Computed values

r²SCAN+SOC run on β-tantalum heminitride, (112̄0) surface, 10.5 Å film finished: density of electronic states g(E) within roughly 0.2 eV on either side of the Fermi level = 0.546 states/eV per atom
r²SCAN+SOC run on SrLaCu₂As₂ (space group P3̄m1), (112̄0) surface, 4.2 Å film finished: density of electronic states g(E) within roughly 0.2 eV on either side of the Fermi level = 0.803 states/eV per atom
DFT-LDA run on NbNi2 (space group I4/mmm), (001) surface, 7.8 Å film finished: density of electronic states g(E) within roughly 0.2 eV on either side of the Fermi level = 1.054 states/eV per atom
r2SCAN meta-GGA run on CoGaGe (space group P4/nmm), (001) surface, 10.9 Å film finished: density of electronic states g(E) within roughly 0.2 eV on either side of the Fermi level = 0.403 states/eV per atom, maximum spin magnetic moment on a single atom = 0.767 μB
mTASK run on Mg2Pd3As2 (space group C2/m), (100) surface, 9.5 Å film (remark: doubtful) finished: density of electronic states g(E) within roughly 0.2 eV on either side of the Fermi level = 0.449 states/eV per atom
DFT (PBEsol) run on MgPt₂Si₂ (space group C2/m), (010) surface, 6.8 Å film finished: density of electronic states g(E) within roughly 0.2 eV on either side of the Fermi level = 0.463 states/eV per atom
vdW-DF3-opt1 run on VPt₃Zn₂ (space group P4/mmm) finished: density of electronic states g(E) within roughly 0.2 eV on either side of the Fermi level = 0.521 states/eV per atom
DFT-LDA run on TiFe₂In (space group P4/mmm), (110) surface, 8.5 Å film finished: density of electronic states g(E) within roughly 0.2 eV on either side of the Fermi level = 1.042 states/eV per atom, spin polarization near the Fermi level = -37.31 %, maximum spin magnetic moment on a single atom = 1.539 μB